We ran r2SCAN-L on Ir1 Ru3 (Pmmn) and found that its volume is 13.9 Å³/atom.
We ran TPSS on the (001) surface of cadmium telluride (CdTe) (Pnma) (t_film = 15.3 Å) (remark: doubtful: it includes the strain energy of another functional's geometry) and found that its surface energy is 0.08 J/m2.
We ran DFT-r2SCAN on a Ti dopant on a Sn site in Ca1 La2 N1 Sn1 (P2/m) (1 in every 6 substituted) and found that its density of states within about 0.4 eV of the Fermi level is 0.441 states/eV per atom, its spin polarisation near the Fermi level is -16.56 %, its net spin moment of the cell is 5.553 μB and its largest spin moment on one atom is 2.678 μB.
We ran BEEF-vdW on the (11-20) surface of ordered ZrSb0.5P0.5 (P6_3/mmc) (t_film = 3.8 Å) (remark: doubtful: it includes the strain energy of another functional's geometry) and found that its surface energy is 1.21 J/m2.